Simulation summary

At the r²SCAN level, an O atom (neighbours Zn at 1.95 Å (which has 4 O), Zn at 2.07 Å (3 O), In at 2.24 Å (5 O), In at 2.30 Å (6 O); 2.66 Å from the defect) at an O vacancy holding one H (charge 0; as H on metal; the missing O was bonded to 1 In and 3 Zn; nearest metals Zn at 1.9 Å, Zn at 2.0 Å, In at 2.2 Å, Zn at 2.2 Å and Zn at 3.1 Å) in amorphous InGaZnO_x (In/Ga/Zn molar ratio 5/1/6) (remark: not checked against measurements; a learned potential made the glass; it may ionize in a larger cell; this form is never the stable one in HSE06) shows a ¹⁷O isotropic hyperfine coupling constant of -39.8 MHz, a principal value of A(¹⁷O) with the smallest magnitude of -34.5 MHz, a principal value of A(¹⁷O) with the second-largest magnitude of -35.4 MHz and a ¹⁷O hyperfine tensor eigenvalue of greatest magnitude of -49.6 MHz.
According to DD-r²SCAN, iridium incorporated on the aluminum sublattice (IrAl) in sapphire (aluminum(III) oxide) (net spin 2 μB at charge +2 and 1 μB at charge +1) (remark: such values missed their lab check) has a reorganisation energy λ for q = +2, starting at the q = +1 equilibrium geometry of 1.05 eV, a S (q = +2, from the q = +1 geometry) of 13, an effective phonon energy ħΩ in charge state +2, along the +2/+1 configuration coordinate of 72 meV, a reorganisation energy λ for q = +1, starting at the q = +2 equilibrium geometry of 1.10 eV, a S (q = +1, from the q = +2 geometry) of 14 and an effective phonon energy ħΩ in charge state +1, along the +2/+1 configuration coordinate of 71 meV.
According to HSE06 on r²SCAN geometries, the CTB on (111) in indium monophosphide (F-43m, No. 216) (a rotation twin, under 3% tensile strain along the plane's normal, counting the work against that constant stress) has an electron potential-energy step across the fault, towards the cation face of 0.014 eV.
According to ωB97M-V/SMD//B3LYP-D4, the aqueous cleavage of the Si-C bond of Si(OH)3-CH2SiH3 (a cluster model of SiC or SiCO) by HF2⁻ (no further explicit waters, etchant at 1 mol/L, associative path) (remark: this method missed its lab check; B3LYP-D4 and ωB97M-V disagree, so the saddle may be misplaced; with so few waters the separated reactants lie too high, so the etchant seems too reactive) has a largest free energy barrier at 25 °C measured from the reactants or any preceding minimum of 121.5 kJ mol⁻¹, a decadic logarithm of the Eyring–Polanyi rate per bond in s⁻¹ at 25 °C with etchant at 1 mol dm⁻³ of -8.5 and a log10 of the bimolecular Eyring rate constant per bond (L mol⁻¹ s⁻¹, 25 °C, dilute limit) of -8.0.
At the rev-vdW-DF2 level, solid Al2(C7H17N2)2H4 (C7H17N2 has SMILES CN(C)CC(C)(C)C[NH-]) (molecular crystal, space group P21/c, 2 formula units per primitive cell, hypothetical packing copied from the Ga analogue) shows a ⟨Al–N⟩ of 1.955 Å, a nearest H–H distance between neighbouring molecules of 2.22 Å, a closest intermolecular C···H contact of 3.02 Å, a nearest C–C distance between neighbouring molecules of 3.77 Å and a nearest Al–Al distance between neighbouring molecules of 3.87 Å.
At the r²SCAN+rVV10 on rescaled rev-vdW-DF2 geometries level, B diffusion into the Rh(111) surface (1.8 B atoms/nm², from its most stable site up to 2.15 Å deep to that 2.15 to 4.3 Å deep) (remark: not checked against measurements; the slab may have a lower magnetic state) shows an overall energy barrier without zero-point correction of 3.08 eV.
At the RPBE level, Heusler MgNi2Sn (remark: not checked against measurements) shows a spin-summed Fermi surface area of 35.9 Å⁻², a Fermi velocity averaged over the Fermi surface of 6.61 ×10⁵ m/s and a N(E_F) of 0.527 states/(eV atom).
At the transition-state theory on HSE06-D3(BJ)//r²SCAN+rVV10 level, the reaction [C6H4N3]* + Ru(EtCp)2 → EtCp* + [C6H4N3]Ru(EtCp) (Ru(EtCp)2 = bis(ethylcyclopentadienyl)ruthenium) at a full inhibitor layer of benzotriazole (bound by benzotriazole + OH* → C6H4N3* + H2O; 2.1 per nm²) on non-crystalline SiO2 with 4.1 surface OH groups per square nanometer (1.45 nm² cell, gas at 10 Pa) (remark: not checked against measurements; a higher saddle may lie on the way; from a constrained structure, not a true saddle; one patch of a glass that a learned potential made; the slab has a lower form; with estimated vibrations) shows a log10[k(250 °C)/s⁻¹] for the adsorbed precursor state reacting of -35.0.
At the rev-vdW-DF2 on r²SCAN+rVV10 geometries level, one HCl molecule in organosilicate glass (SiCOH) with one methyl group to each Si (modelled as Si22C22O33H66) (at one cell's bottleneck, centred 1.94 Å from the nearest atom of the undisturbed glass, closest contact H to O 1.60 Å) (remark: not checked against measurements; the glass is a bond-switching model; a lower path may be missing) shows an activation energy of permeability (peak of the lowest-barrier path across the glass, gas-phase reference) of 0.47 eV and an activation energy for diffusion, from the most stable site to the top of the easiest path through the glass of 0.80 eV.
According to HSE, H at an interstitial site in amorphous In-Ga-Zn oxide (In:Ga:Zn = 2:2:1 at. ratio) (168-atom sample no. 6, Fermi level at the conduction band minimum, against ½H2) (remark: a learned potential made the glass; not checked against measurements) has a formation energy of the most favorable site in the +1 charge state of -1.11 eV and a minimum formation energy across sites in the -1 charge state, excluding non-hydride configurations at -1 of 0.48 eV.
At the PBE0-D3(BJ) level, gaseous Si(OMe)3(dmp) (dmp: 3-dimethylaminopropyl) shows a r_min(Si–O), centre to ligand of 1.635 Å, a r_max(Si–O), central atom to ligand of 1.657 Å, a Si-L bond length (L bound through C) of 1.860 Å, a Si-L bond length (L bound through N) of 2.948 Å, a q_IAO of the central Si of 1.66 e and a net atomic charge of the central silicon atom by Bader partitioning of 3.16 e.
According to LAK on r²SCAN geometries, a Ga atom (bonded to 4 O at 1.81 to 1.89 Å) (the higher in coupling of 2 such) in amorphous InGaZnO_x (In/Ga/Zn molar ratio 1/1/2) (defect-free, quenched sample 2) (remark: such values missed their lab check; a learned potential made the glass) has a quadrupole interaction constant C_Q of the ⁷¹Ga nucleus of -11.4 MHz.
According to ωB97M-V/C-PCM//B3LYP-D4, the aqueous cleavage of the Ge-Ge bond of GeH(GeH3)(OH)-GeH3 (a cluster model of germanium) by water (3 further explicit waters, in pure water, direct path with no adduct) (remark: this method missed its lab check; the change with temperature is unreliable; ωB97M-V's barriers for Ge and SiGe are far above those from measured etch rates) has a log₁₀(k_TST/s⁻¹) per bond (pure H₂O, 80 °C) of -10.7 and a log₁₀(k_TST/s⁻¹) per bond (pure H₂O, 160 °C) of -7.8.
According to PBE0-D3(BJ)//ωB97X-D3(BJ), the gas-phase ion-pair formation e⁻ + YCl2(OiPr) → YCl2⁻ + OiPr⁺ (rearranged) + e⁻ (remark: not checked against measurements) has a thermodynamic threshold (T = 0 K) of 9.22 eV.
At the RPBE level, gallium sesquioxide (C2/m, No. 12) (β-gallia-type structure, axes b < c < a, β = 104°, in shear on (100) along [00-1], other stresses relaxed) shows a true shear stress at a shear strain of 17.9% of 11.2 GPa.
At the r²SCAN+rVV10 level, the reaction SbH3(g) → SbH2* + H* (dissociative adsorption) at neighbouring atoms of two dimers in one row (bare Si and bare Si) on H-terminated Si(001)-(2×1) except at the reaction site (2.36 nm² cell) (remark: this method missed its lab check on barriers; no saddle was found) shows an activation barrier from the start of the path of 0.00 eV.
At the rev-vdW-DF2 level, CO adlayer on the Si-terminated WSi2(112) surface (tetragonal phase) (1.24 nm² cell) shows a work function at an adsorbate density of 0.8 nm⁻² of 4.83 eV and an average net Bader charge on each adsorbate at 0.8 nm^-2 of -0.43 e.
At the PBE0-D3(BJ)//ωB97X-D3(BJ) level, the gas-phase dissociation CuCp(PF3) → Cu(PF3) + Cp (remark: not checked against measurements) shows a D_0 of 3.76 eV.
According to r²SCAN+rVV10, defect-free freestanding graphene with one N atom on it (where it lands) has a vertical distance from the central plane of the sheet of 1.47 Å, a QTAIM charge of N of -0.58 e, a magnetic moment in the PAW sphere of N of 0.66 μB, a shortest distance between the guest N and the C atoms of the sheet of 1.47 Å, a largest sheet-atom displacement of 0.51 Å and a net magnetic moment of 1 μ_B.
At the r²SCAN+rVV10 level, the reaction AsH3(g) → AsH2* + H* (dissociative adsorption) at the two atoms of one dimer (bare Si and bare Si) on clean Si0.5Ge0.5(001)-(2×1) with a_in-plane = a_Si (ε = −2.0%) (2.36 nm² cell) (remark: one random arrangement of the alloy) shows a ΔE_ZPE of the intrinsic activation barrier (adsorbed state → TS) of -0.08 eV, a ΔE_ZPE of the TS with respect to the separated reactants of -0.01 eV, a ZPE correction to the adsorption energy of the unreacted adsorbed state of 0.07 eV and a zero-point vibrational energy (ZPVE) correction to the reaction energy of the product relative to the separated reactants of 0.06 eV.
According to HSE, hydrogen incorporated on the selenium sublattice (HSe) in GeAsSe (Pnna, No. 52) has a minimum H–Ge interatomic distance in charge state +1 of 1.53 Å, an off-center distance of the H dopant, charge state +1 of 0.85 Å, a minimum H–Ge interatomic distance in charge state 0 of 1.61 Å, an off-center distance of the H dopant, charge state 0 of 0.85 Å, a minimum H–Ge interatomic distance in charge state -1 of 1.55 Å and an off-center distance of the H dopant, charge state -1 of 0.90 Å.
According to r²SCAN+rVV10, a 2-atom Au cluster on bare θ-TaN(0001), ending in Ta (unreacted with the surface) (remark: this method missed its lab check; the slab's magnetism may be an artefact; the heaped form may be barely stable, or a saddle) has an energy of the heaped or upright form less the flat-lying form of 2.62 eV.
According to r²SCAN+rVV10, an anatase cell of 8 TiO2 units with 1 of its titanium atoms replaced by hafnium ((101) film at -2% biaxial strain, space group Cm) (remark: not checked against measurements) has an energy of the strained cell relative to the stress-free cell of 24.1 meV per formula unit and a ½(σ_11 + σ_22) in the film plane (positive when tensile) of -5.4 GPa.
According to r²SCAN with HSE06 band edges, potassium incorporated on the silicon sublattice (KSi) in GeSi3 (P-4m2, No. 115) (an ordered alloy, on the 2g site with 2 Si + 2 Ge neighbours at a mean 2.38 Å) (remark: this method missed its lab check on levels) has an E_ZPL (electron capture, initial charge +1) of 0.65 eV.